DFT results

## gas-phase reaction Ru(EtCp)Me(CO)2 → Ru(EtCp)(CO)2 + Me
ωB97M-V//PBE0-D3(BJ) in PySCF results
remark: not checked against measurements
BDE at 298 K: 236.1 kJ/mol

## gas-phase reaction Hf(OMe)4(NMe3) → Hf(OMe)4 + NMe3
ωB97M(2)//PBE0-D3(BJ) results
remark: not checked against measurements
BDE at 298 K: 80.2 kJ/mol

## gas-phase reaction WO(NMe2)4 → WO(NMe2)3 + NMe2
ωB97M(2)//PBE0-D3(BJ) results
remark: not checked against measurements
BDE at 298 K: 229.8 kJ/mol

## gas-phase reaction Hf(OMe)4(NH3) → Hf(OMe)4 + NH3
ωB97M(2)//PBE0-D3(BJ) results
remark: not checked against measurements
BDE at 298 K: 60.0 kJ/mol

## gas-phase reaction Mo(NtBu)2(Me-amd)2 → Mo(NtBu)2(Me-amd) + Me-amd, Me-amd: N,N'-dimethylacetamidinato
ωB97M-V//PBE0-D3(BJ) results
remark: not checked against measurements
BDE at 298 K: 276.1 kJ/mol
reaction Gibbs free energy at 298 K and 1 bar: 211 kJ/mol
reaction Gibbs free energy at 500 K and 1 bar: 164 kJ/mol
reaction Gibbs free energy at 700 K and 1 bar: 117 kJ/mol

## gas-phase reaction SnMe2(NH2)2 → SnMe2(NH2) + NH2
PBE0-D3(BJ) results
remark: not checked against measurements
BDE at 298 K: 302.9 kJ/mol
reaction entropy at 298 K and 1 bar: 160 J/(mol K)

## gas-phase reaction B(OEt)3 → B(OEt)2 + OEt
r2SCAN-D4//PBE0-D3(BJ) results
remark: not checked against measurements
BDE at 298 K: 525.5 kJ/mol

## gas-phase reaction AlMe2(OPh) → AlMe2 + OPh
ωB97M-V//PBE0-D3(BJ) results
remark: not checked against measurements
BDE at 298 K: 433.6 kJ/mol
reaction Gibbs free energy at 298 K and 1 bar: 384 kJ/mol
reaction Gibbs free energy at 500 K and 1 bar: 347 kJ/mol
reaction Gibbs free energy at 700 K and 1 bar: 311 kJ/mol